[HSE06 on r2SCAN geometries] InGaZnO4 in a low-density amorphous state at 4.75 g/cm³, O atom (bonded to 1 In, 1 Ga and 1 Zn; 2.86 Å from the defect) at interstitial H (charge +1; as a hydroxyl; nearest metals Ga at 2.4 Å, In at 2.7 Å, Zn at 2.9 Å, In at 2.9 Å and Zn at 3.2 Å) (remark: such values missed their lab check; a learned potential made the glass): nuclear quadrupole coupling constant C_Q of ¹⁷O = 5.29 MHz